Computed values

Task: estimate the r²SCAN+rVV10 result for a (01-11) slab of BiIn3Te2 [P-3m1].
Answer: work function Φ 4.30 eV